formula, case, method, remark, result
gas-phase reaction IrF5 + NH3 → IrF4(NH2) + HF, -, ωB97M(2)//PBE0-D3(BJ), not checked against measurements; the reactants first form a complex; the products need a change of spin; the barrier from the reactants' complex may be much higher, "one-step enthalpic barrier at 298 K, measured from the isolated reactants -116.7 kJ mol⁻¹"
the gas-phase reaction TiCl3(NHEt) → TiHCl3 + HN=CHMe, -, CCSD(T)//PBE0-D3(BJ), not checked against measurements; the saddle lies below the separated products, enthalpy of activation at 298 K (one step) 186.6 kJ mol⁻¹
gas-phase reaction Ni(Me-amd)2 → Ni(Me-amd)(CH3) + CH3NCNCH3, "Me-amd: N,N'-dimethylacetamidinate", ωB97M(2)//PBE0-D3(BJ), "the same calculation in ωB97M-V missed its lab check on main-group barriers; the saddle lies below the separated products; a bond opens before this saddle, over an unknown barrier; the products need a change of spin", activation enthalpy at 298 K (one step) 202.3 kJ mol⁻¹
gas-phase reaction Al(N(CH3)2)2Br → AlH(N(CH3)2)Br + CH3NCH2, -, ωB97M(2)//PBE0-D3(BJ), the same calculation in ωB97M-V missed its lab check on main-group barriers, activation enthalpy at 298 K (one step) 180.0 kJ mol⁻¹
gas-phase reaction IrHF5 → IrF4 + HF, -, PBE0-D3(BJ), not checked against measurements; a lower saddle may have been missed, "enthalpy of activation at 298 K (one step) 76.6 kJ mol⁻¹; S_TS − S_reactants at 298 K and 1 bar, single step 13 J/(mol K)"
the gas-phase reaction InH2(OEt) → InH + EtOH, -, ωB97M(2)//PBE0-D3(BJ), not checked against measurements, enthalpy of activation at 298 K (one step) 185.0 kJ mol⁻¹
gas-phase reaction Ni(MeCp)2 + H2 → Ni(MeCp)H + MeCpH, -, ωB97M(2)//PBE0-D3(BJ), not checked against measurements; the saddle lies below the separated products; oxidative addition wasn't searched, "one-step enthalpic barrier at 298 K, measured from the isolated reactants 182.3 kJ mol⁻¹"
gas-phase reaction Si(NMe2)3(NiPr2) → Si(NHiPr)(NMe2)3 + propene, -, ωB97M(2)//PBE0-D3(BJ), not checked against measurements, enthalpy of activation at 298 K (one step) 291.9 kJ mol⁻¹